Computed values

We ran LAK on r2SCAN+rVV10 geometries on 2H-MoS2 (space group P63/mmc) with Tc replacing 4.17% of the Mo atoms (7.7×10²⁰ cm⁻³) (bulk layered crystal, periodic array of neutral dopants, at the undoped r2SCAN+rVV10 lattice, site symmetry mm2, no spin-orbit coupling) (remark: not checked against measurements; another form is close in energy, and other methods may prefer it) and found that its theoretical mean energy of the majority-spin Tc d level in the gap above the valence band edge is 0.58 eV, its theoretical E_min(Tc d, majority spin, gap) − E_VBM is 0.42 eV, its theoretical top of the majority-spin-channel Tc d defect band in the gap, referenced to the VBM is 0.65 eV, its filling fraction of the majority-spin Tc d state in the bandgap is 100 % and its localisation on the Tc atom of the majority-spin in-gap Tc d band is 30 %.